LiBeN in P2_1/c was studied in PET-OMat-S (machine-learned potential), where its directionally averaged lattice thermal conductivity κ_L at 300 K equals 13.96 W m⁻¹ K⁻¹ and its average κ_L at 300 K (isotopically pure) equals 14.24 W m⁻¹ K⁻¹. barium zirconate in I4/mcm (+1.5% biaxial strain parallel to (001)) was studied in r2SCAN meta-GGA (remark: doubtful), where its E_strain equals 6.921 meV/atom and its mean in-plane stress (negative in compression) equals 4.897 GPa. Within DFT-LDA, MgGePAs in R3m is found to have a cell volume per atom of 23.3 Å^3/atom. Hg4S3Te in Amm2 was studied in HSE06 hybrid DFT, where its cell volume per atom equals 28.3 Å^3/atom. Mg3Cd in Pm-3m was studied in HSE06 hybrid DFT, where its calculated energy gap equals 0.00 eV. Ca2MgTe3 in P-3m1 was studied in r2SCAN meta-GGA, where its lowest zone-centre optic mode frequency (negative when imaginary) equals 64.84 cm⁻¹, its average electronic part of the relative permittivity equals 6.352, its long-wavelength index of refraction (isotropic average) equals 2.520 and its optical anisotropy Δn (n_e − n_o) equals 0.006. Ta2NbW5 in P-4m2 was studied in SevenNet-l3i5 (machine-learned potential), where its second-order elastic constant C44 equals 63.43 GPa, its Poisson's ratio ν_H in the Hill approximation equals 0.400, its longitudinal wave speed c_L in a polycrystal equals 4.605 km s⁻¹, its transverse wave speed c_T in a polycrystalline solid equals 1.882 km s⁻¹ and its Θ_D (elastic) equals 247.7 K. AgAlTeSe in I2_12_12_1 was studied in DFT (PBEsol), where its cell volume per atom equals 26.9 Å^3/atom. Within HSE06 hybrid DFT, CaMgAg in I4mm is found to have a cell volume per atom of 25.0 Å^3/atom. KInO2 in P6_3/mmc (-1% biaxial strain parallel to (11-20)) was studied in AM05, where its calculated energy gap equals 2.32 eV. La2AuAg3 in Pmm2 (pressurized to 4 GPa) was studied in r2SCAN meta-GGA, where its unit-cell parameter a equals 3.537 Å, its unit cell dimension b equals 4.754 Å, its c lattice constant equals 8.240 Å, its mass density equals 9.568 g/cm^3, its ⟨d_NN⟩ equals 2.898 Å and its smallest first-neighbour distance of lanthanum equals 3.218 Å. Within SevenNet-0 (machine-learned potential), BaScGeF in P4/nmm (at the lattice parameters of BaAlGeF) (remark: without LO-TO splitting) is found to have a highest phonon wavenumber at q = 0 (without LO–TO splitting) of 304 cm⁻¹.